Computed values

At the hybrid DFT (HSE06) level, the (110) surface of Sr4Mg3Al [P4/mmm] (5.7 Å film) (remark: doubtful: it includes the strain energy of another functional's geometry) shows a surface energy of 0.48 J/m2.
At the hybrid DFT (HSE06) level, a Co2PtSi2(1 0 0) slab [P4/mbm] (thickness t = 9.9 Å) (remark: doubtful: it includes the strain energy of another functional's geometry) shows a surface energy of 1.01 J/m2.
According to hybrid DFT (HSE06), a Ru4Ni3(0 0 1) slab [C2/m] (thickness t = 7.6 Å) (remark: doubtful: it includes the strain energy of another functional's geometry) has a surface energy of 2.69 J/m2.
At the DFT-LDA level, the (100) surface of MoNi4 [I4/m] (11.3 Å film) (remark: doubtful: it includes the strain energy of another functional's geometry) shows a surface energy of 3.32 J/m2.
According to PBEsol+D4, a Mg2SeTe(11-20) slab [R-3m] (thickness t = 12.1 Å) has a surface energy of 0.80 J/m2.
According to DFT (PBEsol), the (110) surface of M-YTaO4 [C2/c] (14.2 Å film) has a surface energy of 1.14 J/m2.
According to r²SCAN+SOC, a Th2Al2C3(0 1 0) slab [Pnnm] (thickness t = 5.8 Å) has a surface energy of 1.86 J/m2.
At the WC level, a Ni2AuCuSn4(10-10) slab [P-3m1] (thickness t = 10.5 Å) (remark: doubtful: it includes the strain energy of another functional's geometry) shows a surface energy of 1.06 J/m2.